First-principles data

trigonal SrGaAl2Si (space group P-3m1, trigonal), gold-on-gallium substitution, 1 in 8
functional: DFT-PBE
substitution energy: -0.73 eV

Cd2HgZnSe4 (space group P1), Ag substituting for Hg, 1 in 4
functional: PET-OMat-S (machine-learned potential)
substitution energy: 0.42 eV

tetragonal AlTaO4 (space group I4_1md, tetragonal), silicon-on-aluminum substitution, 1 in 6
functional: MACE-MPA-0+D3(BJ) (machine-learned potential)
substitution energy: 1.27 eV

Cu2ZnSnS4 (space group I-42m), Bi substituting for Sn, 1 in 4
functional: PET-OMAD-S (machine-learned potential)
substitution energy: 1.07 eV

SnSi5C6 (space group P3m1), P substituting for Si (site 1 of 5), 1 in 15
functional: DFT-PBE
substitution energy: 1.86 eV

face-centered cubic Rh, substitutional silver impurity, 1 in 27
functional: MACE-MPA-0 (machine-learned potential)
substitution energy: 1.13 eV

ZrWAlC (space group P-6m2), Nb substituting for Zr, 1 in 8
functional: PET-OMAD-S (machine-learned potential)
substitution energy: 0.31 eV

tetragonal NbC (space group I4/mmm, tetragonal), nitrogen-on-carbon substitution, under +1.6% of biaxial strain in the (001) plane, 1 in 16
functional: LAK
remark: doubtful: it includes the strain energy of another functional's geometry
substitution energy: -1.16 eV

trigonal NbMoSe3Te (space group P3m1, trigonal), sulfur-on-selenium substitution (site 1 of 3), 1 in 12
functional: rev-vdW-DF2
remark: doubtful: the cells may differ in a second way, such as a distortion that only some of them made, so their differences needn't come from the stated change
substitution energy: -0.41 eV

rhombohedral Si2CGe (space group R3m, rhombohedral), aluminum-on-silicon substitution (3-fold site), 1 in 14
functional: revPBE
remark: doubtful: it includes the strain energy of another functional's geometry
substitution energy: -1.74 eV

orthorhombic ZrTi3O8 (space group C222, orthorhombic), hafnium-on-titanium substitution (site 1 of 2), 1 in 9
functional: PET-OMat-S (machine-learned potential)
substitution energy: -1.51 eV

orthorhombic PtGe2 (space group Pnnm, orthorhombic), arsenic-on-germanium substitution, 1 in 16
functional: DFT-PBE
remark: doubtful: it includes the strain energy of another functional's geometry
substitution energy: -0.07 eV

trigonal Mo2STe3 (space group P3m1, trigonal), antimony-on-sulfur substitution, 1 in 4
functional: RPBE
remark: doubtful: it includes the strain energy of another functional's geometry
substitution energy: 1.37 eV

hcp Al, substitutional indium impurity, 1 in 48
functional: MACE-MPA-0 (machine-learned potential)
substitution energy: 0.72 eV

C54-TiSi2, hafnium-on-titanium substitution, 1 in 12
functional: DFT-PBEsol
substitution energy: 0.37 eV

ilmenite NiTiO3 (space group R-3, rhombohedral), gallium-on-nickel substitution, 1 in 8
functional: DFT (r2SCAN)
substitution energy: -0.67 eV